DFT results

Calculations on CuYSrS2Se [#63] with DFT-r2SCAN yield an electron effective mass m* of 0.72 mₑ.

Calculations on C3H9ClSn [#11] with HSE06+D3 yield a Sn-site bond length averaged over the 3 nearest neighbours of 2.125 angstrom.

With DFT-PBEsol, we obtain for Fe3MnN4 [#215] (remark: doubtful: two programs disagree under PBEsol) a refractive index at 589 nm of 2.826, an optical extinction coefficient at a wavelength of 589 nm of 4.173 and an optical extinction coefficient at a wavelength of 193 nm of 1.438.

Calculations on Mo4GeC2P [#187] with DFT-r2SCAN yield a calculated VBM–CBM gap of 0.00 eV.

Calculations on Ga6NiSr [#123] with DFT-HSE06 (remark: doubtful: it includes the strain energy of another functional's geometry) yield a formation enthalpy of -0.41 eV per atom.

With LDA+U, we obtain for CuSnO3 [R-3] a calculated VBM–CBM gap of 0.00 eV.

With rVV10, we obtain for C8H6O4 [#2] a wavenumber of the lowest-lying optical phonon at the Brillouin zone centre (negative if imaginary) of 63.96 1/cm.

With DFT-PBEsol, we obtain for RhKF6 [#148] (-2% biaxial strain parallel to (10-10)) a magnetic moment of 0.25 Bohr magnetons per atom.

With DFT-r2SCAN, we obtain for Zn2SbNi3O8 [#166] (remark: not the ground state) a formation enthalpy of -1.44 eV per atom.

With DFT-HSE06, we obtain for ZnAg2GeS2Se2 [#42] a formation enthalpy of -0.43 eV per atom.

With DFT-PBEsol, we obtain for Co2Pu [#227] (remark: doubtful) a wavenumber of the lowest-lying optical phonon at the Brillouin zone centre (negative if imaginary) of 94.74 1/cm.

With EV93, we obtain for Ir2Co5 [R-3m] (+0.75% biaxial strain in the (0001) plane) an average DOS within approximately ±0.2 eV of the Fermi level of 1.194 states/eV per atom, a spin polarization around the Fermi energy of -41.50 % and a largest local spin magnetic moment μ_spin of 1.815 μ_B.